* PRe2 (101) in Pnma: RPBE Ead of N using RPBE -0.95 eV
* La2S2Se (100) in Pnma: RPBE Ead of N using RPBE 1.98 eV
* YOs2B2 in Fddd, (111) surface: RPBE Ead of N using RPBE -1.03 eV
* Ca3CrN3 (010) in Cmcm: RPBE Ead of N using RPBE -0.95 eV
* N2SrTi (001) in P4/nmm: RPBE Ead of N using RPBE 1.22 eV
* Cu2Si2Sr (103) in I4/mmm: RPBE Ead of N using RPBE -0.10 eV, adsorption energy of N2 calculated with the RPBE functional -0.11 eV, energy of adsorption of N minus that of N2 using the Hammer–Hansen–Nørskov revised PBE (RPBE) functional 0.01 eV
* B2Ta2Tc (201) in P4/mbm: RPBE Ead of N using RPBE -1.40 eV
* Co3Si (010) in Cmmm, slab: large: RPBE (remark: relaxed again to a c axis 14% longer than its try's) Ead of N using RPBE -0.78 eV, Ead of O using RPBE 0.08 eV, RPBE adsorption energy of N relative to that of O -0.87 eV
* Ba4Bi2NiSr (100) in Pbam: RPBE (remark: relaxed again to a volume 9% larger than its try's) Ead of N using RPBE -0.74 eV
* Bi2LuZr (10-10) in P-3m1: RPBE Ead of N using RPBE -0.94 eV
* Ba5Hg3O (001) in P4/mmm: RPBE Ead of N using RPBE 0.37 eV
* HfMoCo2Si2 in P21/m, (112) surface: RPBE Ead of N using RPBE -1.46 eV